| crystal | symmetry | case | theory | result |
|---|---|---|---|---|
| BeMg$_{15}$Nb$_{32}$O$_{96}$ | C2, no. 5 | - | HSE06 | computed band gap 5.2 eV |
| N$_4$ScZr$_5$ | C2/m, no. 12 | dilute limit of Cu doping | r²SCAN | heat of solution of Cu 2.08 eV; heat of solution of Cu at saturation 2.52 eV; change of volume by one atom of Cu 12.3 Å³; excess of the heat at saturation over that from the element 0.44 eV |
| As$_2$Mg$_4$S | I$\bar{4}$2d, no. 122 | - | HSE06 | formation energy -0.8 eV/atom |
| Mo4N3 | Imm2 | (110) surface | PBEsol | work function 4.6 eV |
| NbCoSi | Pnma | - | r2SCAN, from the Fermi surface | mean plasma frequency 1.60 eV |
| CsI$_2$In | P2$_1$/c, no. 14 | neutral I monovacancy (V$_\text{I}$), I-rich | r2SCAN+rVV10 | formation energy 2.7 eV |
| inverse trirutile Mn$_2$O$_6$Te | P4$_2$/mnm, no. 136 | - | r2SCAN+rVV10 | computed band gap 0.5 eV |
| Ni16Ti7MoO32 | P-43m | - | HSE06 | volume 10 Å³/atom |
| Bi$_2$Nb$_3$S$_6$ | P6$_3$/mcm, no. 193 | - | r²SCAN | bulk modulus 73 GPa |
| Hf8N5 | P-4m2 | - | r²SCAN | formation energy -1.5 eV/atom |
| B$_4$NiPr | I4/mmm, no. 139 | (111) surface | r²SCAN | adsorption energy of whole H2S in r2SCAN -0.65 eV |
| double perovskite Ba2ScNbO6 | Fm-3m | - | r2SCAN+rVV10 | density 6.10 g/cm³; energy above competing phases -93 meV/atom; cohesive energy 6.75 eV/atom |